1T-PtSe₂-monolayer-supported Nb3 cluster, most stable cluster geometry obtained, surface reaction not included by DFT-PBEsol (remark: the same calculation in r2SCAN+rVV10 missed its lab check; rests on an intact structure that is metastable against reacting with the surface; the program warned about an electronic state) -> energy released per atom on forming the adsorbed cluster from free gas-phase atoms (positive if exothermic) 5.30 eV
Nb_2 supported on β-Si₃N₄ (101̄0) with 4.5 NH₂ per nm² and 4.5 NH per nm², most stable cluster geometry obtained, surface reaction not included by rev-vdW-DF2 (remark: the same calculation in r2SCAN+rVV10 missed its lab check; may include a change of the surface itself; rests on an intact structure that is metastable against reacting with the surface; the program warned about an electronic state) -> energy released per atom on forming the adsorbed cluster from free gas-phase atoms (positive if exothermic) 3.64 eV
Nb4 cluster on Ir(111), most stable cluster geometry obtained, surface reaction not included by DFT-PBEsol (remark: the same calculation in r2SCAN+rVV10 missed its lab check; the program warned about an electronic state) -> energy released per atom on forming the adsorbed cluster from free gas-phase atoms (positive if exothermic) 7.49 eV
Sb 4-mer on clean Si(100) reconstructed p(2×2) with buckled dimers, most stable cluster geometry obtained, surface reaction not included by HSE06+D3(BJ)//r2SCAN+rVV10 (remark: the same calculation in r2SCAN+rVV10 missed its lab check) -> energy released per atom on forming the adsorbed cluster from free gas-phase atoms (positive if exothermic) 3.67 eV, energy required to break up into separate 2- and 2-atom clusters on the surface -0.62 eV
cluster of 6 Sn atoms on freestanding single-layer MoS₂ with one S vacancy per 16 top-layer S sites, most stable cluster geometry obtained, surface reaction not included by rev-vdW-DF2 (remark: the same calculation in r2SCAN+rVV10 missed its lab check; the program warned about an electronic state) -> energy released per atom on forming the adsorbed cluster from free gas-phase atoms (positive if exothermic) 2.99 eV
supported Mo_2 cluster on bare GaAs(110), putative global minimum, including any reaction with the surface by HSE06+D3(BJ)//r2SCAN+rVV10 (remark: the same calculation in r2SCAN+rVV10 missed its lab check; an atom lies within the surface; it reacts with the surface, and a lower structure may well be missing) -> energy released per atom on forming the adsorbed cluster from free gas-phase atoms (positive if exothermic) 3.71 eV
a 3-atom Mn cluster on bare wurtzite ZnO(10-10), lowest form found, unreacted with the surface by rev-vdW-DF2 (remark: the same calculation in r2SCAN+rVV10 missed its lab check; rests on an intact structure that is metastable against reacting with the surface) -> energy released per atom on forming the adsorbed cluster from free gas-phase atoms (positive if exothermic) 2.40 eV
Nb 4-mer on clean Ge(100) reconstructed p(2×2) with buckled dimers, most stable cluster geometry obtained, surface reaction not included by HSE06+D3(BJ)//r2SCAN+rVV10 (remark: the same calculation in r2SCAN+rVV10 missed its lab check; an atom lies within the surface; the flat form isn't level) -> energy released per atom on forming the adsorbed cluster from free gas-phase atoms (positive if exothermic) 6.10 eV
a 2-atom Nb cluster on Ag(111), lowest form found, unreacted with the surface by DFT-PBEsol (remark: the same calculation in r2SCAN+rVV10 missed its lab check; the program warned about an electronic state) -> energy released per atom on forming the adsorbed cluster from free gas-phase atoms (positive if exothermic) 4.95 eV
Rh_4 on hydroxylated m-HfO₂(1̄11) (2.3 terminal and 2.3 bridging OH groups per nm²), most stable cluster geometry obtained, surface reaction not included by HSE06+D3(BJ)//r2SCAN+rVV10 (remark: the same calculation in r2SCAN+rVV10 missed its lab check; rests on an intact structure that is metastable against reacting with the surface; the flat form isn't level) -> energy released per atom on forming the adsorbed cluster from free gas-phase atoms (positive if exothermic) 2.96 eV, energy required to break up into separate 2- and 2-atom clusters on the surface 1.36 eV
a 2-atom Nb cluster on hydroxylated α-Al2O3(0001), with 15.3 bridging OH per nm², lowest form found, unreacted with the surface by rev-vdW-DF2 (remark: the same calculation in r2SCAN+rVV10 missed its lab check; may include a change of the surface itself; rests on an intact structure that is metastable against reacting with the surface; the program warned about an electronic state) -> energy released per atom on forming the adsorbed cluster from free gas-phase atoms (positive if exothermic) 3.46 eV